Simulation summary

Ge7Si5Sn2 in #44, Imm2 order with 43% unlike pairs | r2SCAN+rVV10 | total energy with respect to the Imm2 configuration with 29% unlike-atom pairs 0.837 meV/atom